- SrCa2ZnN [Pmmm], C_N, sublattice concentration 1/6: MACE-MPA-0 (machine-learned potential) substitution energy 3.15 eV
- ε-InSe [P-6m2], V substituting for Se (site 1 of 2), 1 in 16: rVV10 (remark: doubtful) substitution energy 3.62 eV
- Al2BAs3 [I-4m2, tetragonal], Zn substitutional on B, 1 in 5: PBEsol substitution energy -1.41 eV
- perovskite zinc metagermanate [Pnma], Cu_Ge, sublattice concentration 1/8: HSE06 substitution energy 6.14 eV
- HfTaVSi6 [P2], As_Si (next to 1 Hf, 5 Si, 1 Ta and 3 V), sublattice concentration 1/24: PBEsol substitution energy 0.30 eV
- NaMgSb [P4/nmm], Si substituting for Sb, 1 in 16: r²SCAN+SOC (remark: doubtful: it includes the strain energy of another functional's geometry) substitution energy 2.28 eV
- Hf4NbS10 [C2/m], P_S (site 3 of 5), sublattice concentration 1/30: SevenNet-0 (machine-learned potential) (remark: doubtful: it includes the strain energy of another functional's geometry) substitution energy 1.43 eV
- HfNb2C3 [P-3m1], Ti substituting for Nb, 1 in 8: PET-MAD-S 1.6 (machine-learned potential) substitution energy -0.73 eV
- Mo3GaSe3 [P63/m], Al_Ga, sublattice concentration 1/4: LDA (remark: doubtful: it includes the strain energy of another functional's geometry) substitution energy 0.48 eV
- Cu3SbS4 [P-43m], Pt_Cu, sublattice concentration 1/12: PBEsol substitution energy 1.08 eV
- Ge2Bi2Te5 [R3m], Cd_Bi (site 2 of 2), sublattice concentration 1/8: HSE06 (remark: doubtful: it includes the strain energy of another functional's geometry) substitution energy -0.32 eV
- ScIr2In [Fm-3m], Mg substituting for In, 1 in 8: PET-MAD-S 1.6 (machine-learned potential) substitution energy -0.47 eV